Crystal; Symmetry; System; Theory; Remark; Result
cubic Na2S; -; +1.6% biaxial strain in the (001) plane, other dimensions held; PET-OMat-S (machine-learned potential); -; lowest optical phonon frequency at Γ (imaginary shown as negative) 168.1 cm⁻¹
Al2AsSb; R3m; +1.5% shear strain between [1-100] and [0001]; PBE+D3(BJ); -; lowest optical phonon frequency at Γ (imaginary shown as negative) 57.97 cm⁻¹
scheelite SrWO4; I41/a; at 2 GPa; PBE; -; lowest optical phonon frequency at Γ (imaginary shown as negative) 73.75 cm⁻¹
Ga4As3Sb; Pmm2; -; CHGNet 0.3.0 (machine-learned potential); -; lowest optical phonon frequency at Γ (imaginary shown as negative) 36.18 cm⁻¹
Hf2N; P42/mnm; +3.6% biaxial strain in the (001) plane; SevenNet-l3i5 (machine-learned potential); -; lowest optical phonon frequency at Γ (imaginary shown as negative) 26.38 cm⁻¹
ScAlP2; P4/mmm; -; PBEsol; -; lowest optical phonon frequency at Γ (imaginary shown as negative) 60.63 cm⁻¹
FeBr2; -; freestanding sheet, on the lattice of CuBr2; PBE; doubtful: it relaxed to a cell whose proportions differ from the given one's by over 8%; lowest optical phonon frequency at Γ (imaginary shown as negative) 72.68 cm⁻¹
SiGeO4; Cmmm; +3% uniaxial strain along [001]; PBE; -; "lowest optical phonon frequency at Γ (imaginary shown as negative) 194.6 cm⁻¹; one-third of the trace of the high-frequency dielectric tensor 4.049"
Sc2InGa3N6; P31m; -; PET-OMat-S (machine-learned potential); -; lowest optical phonon frequency at Γ (imaginary shown as negative) 117.4 cm⁻¹
CaAuBi; F-43m; -; PET-MAD-S 1.6 (machine-learned potential); -; lowest optical phonon frequency at Γ (imaginary shown as negative) 87.56 cm⁻¹
wurtzite AlP; -; -1% uniaxial strain along [1-100]; GFN1-xTB (tight binding); -; lowest optical phonon frequency at Γ (imaginary shown as negative) 92.88 cm⁻¹
Pb2SeTe; R-3m; -; PET-MAD-S 1.6 (machine-learned potential); -; lowest optical phonon frequency at Γ (imaginary shown as negative) 34.83 cm⁻¹
InS; -; freestanding sheet; PBEsol+D3; -; lowest optical phonon frequency at Γ (imaginary shown as negative) 43.63 cm⁻¹
HfZr3N4; P4/mmm; -; PET-MAD-S 1.6 (machine-learned potential); -; lowest optical phonon frequency at Γ (imaginary shown as negative) 101.3 cm⁻¹
GeS; R3m; -3% biaxial strain in the (0001) plane; PBEsol; -; lowest optical phonon frequency at Γ (imaginary shown as negative) 136.4 cm⁻¹
BiPb2TaO6; Pmm2; -; PBEsol; -; lowest optical phonon frequency at Γ (imaginary shown as negative) -134.9 cm⁻¹
SnSi3Ge4; I-42m; -; r2SCAN; -; lowest optical phonon frequency at Γ (imaginary shown as negative) 87.41 cm⁻¹
orthorhombic RuB2; -; +2.4% biaxial strain in the (001) plane, other dimensions held; r2SCAN; -; lowest optical phonon frequency at Γ (imaginary shown as negative) 127.0 cm⁻¹
PtNiCuAl3; P3m1; -; EAM (force field); -; lowest optical phonon frequency at Γ (imaginary shown as negative) 52.69 cm⁻¹
InTaAs2Cl2; Pm; -; PBE+D3(BJ); -; lowest optical phonon frequency at Γ (imaginary shown as negative) -58.69 cm⁻¹
KCdLuH6; P3m1; -; SevenNet-0 (machine-learned potential); doubtful: it relaxed to a cell whose proportions differ from the given one's by over 8%; lowest optical phonon frequency at Γ (imaginary shown as negative) -710.2 cm⁻¹
LiInTe2; P3m1; +2.25% biaxial strain in the (0001) plane, other dimensions held; PBE; -; lowest optical phonon frequency at Γ (imaginary shown as negative) 35.30 cm⁻¹
YAl3; Fm-3m; -; PBEsol; -; lowest optical phonon frequency at Γ (imaginary shown as negative) 154.8 cm⁻¹
PtS-type PtO; -; on the lattice of PdO; PBEsol; -; lowest optical phonon frequency at Γ (imaginary shown as negative) 134.7 cm⁻¹